Computed values

* Ga2Au3 in No. 164: HSE06 hybrid DFT density of states within about 0.2 eV of the Fermi level 0.247 states/eV per atom
* Fe2Pt2Co in No. 107: HSE06 hybrid DFT density of states within about 0.2 eV of the Fermi level 0.276 states/eV per atom, spin polarisation near the Fermi level -34.76 %, largest spin moment on one atom 3.522 μB